compound; space group; system; functional; remark; result
CuTa2O6; P21/c; -; r²SCAN+U; -; ΔE_f -2.65 eV/atom
Y3AlN2; No. 194; -; rev-vdW-DF2; -; net spin moment 0.00 μ_B/atom
Sc4SbSeBr4; No. 164; -; r2SCAN meta-GGA; -; bulk modulus K 21 GPa
CaTi2O5; No. 63; -; r2SCAN meta-GGA; without LO-TO splitting; top zone-centre optical mode 746 1/cm
Mg6Pd3Sn; P4/mmm; -; DFT (PBEsol); -; cell volume per atom 18.5 Å³ per atom
NiPtO3; P21/c; -; r2SCAN meta-GGA; -; bulk modulus K 222 GPa
Mg3HgS8; No. 148; -; HSE06 hybrid DFT; -; computed E_g (direct) 2.94 eV
NaPd3Hg5; Aem2; -; r2SCAN meta-GGA; -; "shear elastic modulus 19 GPa; Young's modulus 51 GPa"
SrZn2Sb2; No. 129; (201) face; r²SCAN+rVV10; -; E_surf 0.55 J/m2
Fe3WO6; No. 1; -; r²SCAN+U; -; "shear elastic modulus 47 GPa; Young's modulus 127 GPa"
CaLa(O2)2F; No. 8; -; HSE06 hybrid DFT; -; computed band gap 4.78 eV
CsCu3O2; No. 164; -; r²SCAN+U; -; net spin moment 0.00 μ_B/atom